Q: What does HSE06 ΔSCF on r²SCAN+rVV10 geometries give for a C atom (in C8H25HfN4; bonded to 3 H and N; one of 8 alike) of reacted Hf(NMe2)4 (turned into C8H25HfN4 (with H from the slab, on Hf and O)) on OH-terminated amorphous HfO₂ (6.7 OH nm⁻²) (coverage 0.84 × 10¹⁴ cm⁻²) (remark: not checked against measurements; one small patch, and a learned potential made the glass; other products may be lower)?
A: The core-level C 1s binding-energy shift (relative to C bonded to 3 H and N in gaseous Hf(NMe2)4, a mean over 8 such atoms) is -0.58 eV.

Task: estimate the RPBE ΔSCF on r²SCAN+rVV10 geometries result for a C atom (bonded to N and 3 C) of intact adsorbed tBuNH2 on Ir(111)-(2×2) with 0.25 ML of O in fcc sites (coverage 0.98 × 10¹⁴ cm⁻²) (remark: not checked against measurements).
Answer: core-level C 1s binding-energy shift (relative to C bonded to N and 3 C in gaseous tBuNH2, after adding the adsorbate-free surface's work function) -0.06 eV